Calculated properties

Formula, Symmetry, System, Method, Remark, Result
monoclinic ScSbS3, P21/m, -, HSE06+D3, -, volume per atom 23.5 Å³ per atom
hexagonal CuAl5, P-6m2, "neutral aluminum vacancy (site 2 of 3), Cu-rich limit, 24-atom supercell", LDA, doubtful: it includes the strain energy of another functional's geometry, defect formation enthalpy ΔHf 0.49 eV
rhombohedral Sc4RhPd2Ga, R-3m, "(10-10) surface plane, thickness t = 6.7 Å", r2SCAN+SOC, -, workfunction 3.44 eV
orthorhombic Ba4PdZn3, Pmm2, "neutral palladium vacancy, supercell size: 32 atoms", HSE06, -, DOS near EF (about ±0.4 eV) 0.750 states/eV per atom
tetragonal NaTlO2, I41/amd, "(101) surface plane, thickness t = 4.3 Å", PBEsol, -, calculated energy gap 1.46 eV
tetragonal Ti2TaNi, P4/mmm, "(110) surface plane, thickness t = 4.2 Å", PBEsol, -, DOS near EF (about ±0.2 eV) 1.660 states/eV per atom
monazite-type CaSO4, P21/c, "Te substituting for S, 1 in 4", r²SCAN, -, energy of substitution 3.83 eV
tetragonal La4Cu2O, I4/mmm, "(100) surface plane, thickness t = 9.8 Å", HSE06, -, DOS near EF (about ±0.2 eV) 0.716 states/eV per atom
tetragonal Zr2Rh2Ag, P4/mbm, "(100) surface plane, thickness t = 3.7 Å", SCAN+rVV10, doubtful, DOS near EF (about ±0.2 eV) 0.693 states/eV per atom
Sc4CuSeS2, P2/m, -, PBEsol, -, DOS near EF (about ±0.4 eV) 0.554 states/eV per atom
Cr2CoB2, P4/mbm, "(101) surface, 5.2 Å film", r2SCAN+rVV10, -, magnetic moment 1.02 μ_B/atom
orthorhombic Nb11Mo, Cmmm, "(010) surface plane, thickness t = 20.8 Å", PBEsol, -, calculated energy gap 0.00 eV
Ba5Se4Te, Immm, "(100) surface, 9.4 Å film", HSE06, -, calculated minimum direct band gap 2.620 eV
monoclinic Cs2BaCdHgS4, Cm, -, PET-OMAD-S (machine-learned potential), -, Hill-averaged shear modulus GH 11.92 GPa; Young's modulus (Voigt–Reuss–Hill average) 30.09 GPa; highest phonon frequency at q = 0 for the cell used in the calculation 279.0 1/cm; Cs2BaCd2S4–Cs2BaHg2S4 mixing energy (C2/m endmembers as reference) -0.446 meV per atom; Poisson's ratio from the Hill-averaged bulk and shear moduli 0.262; vL (polycrystal) 2.713 km/s
La5Si2O12, C2/m, -, PBEsol, -, bulk modulus B 147 GPa
Rb2LaBiSe4, P2/m, "neutral Rb-on-La antisite, 32-atom cell, from the pure elements", PBEsol, doubtful, defect formation enthalpy ΔHf 5.70 eV
Ca4LaB3O10, Cm, -, HSE06, -, calculated largest eigenvalue gap in the neighborhood of the Fermi level 6.012 eV; calculated E_LUMO − E_HOMO 6.012 eV
trigonal TiNbMo, P3m1, "tungsten-on-molybdenum substitution, 1 of 9 replaced", HSE06, -, DOS near EF (about ±0.4 eV) 0.847 states/eV per atom
Mg3La4Ag, P4/mmm, "neutral La-on-Mg antisite (14-fold site), 32-atom cell, from the pure elements", optPBE-vdW, doubtful: it includes the strain energy of another functional's geometry, defect formation enthalpy ΔHf 0.74 eV
PtPdAuGa, P4mm, -, HSE06, -, calculated energy gap 0.00 eV
rhombohedral ZrCoSiGe, R3m, "arsenic-on-silicon substitution, dopant: As, 25%", HSE06, -, DOS near EF (about ±0.4 eV) 0.349 states/eV per atom
FePt4Pd, P4/mmm, "(110) surface, 7.7 Å film", PBEsol, -, workfunction 5.38 eV
triclinic Hg5ZnSeTe5, P1, "neutral native zinc interstitial, supercell size: 36 atoms", PBEsol, -, calculated E_LUMO − E_HOMO 0.000 eV
orthorhombic Cu2GeS3, Imm2, "cadmium-on-copper substitution, 1 of 10 replaced", r²SCAN, -, unit-cell parameter a 3.875 Å; b lattice parameter 11.16 Å; lattice parameter c 5.244 Å; average distance from the dopant site to its 4 nearest neighbors 2.520 Å; atomic volume change ΔΩ/Ω0 3.208 %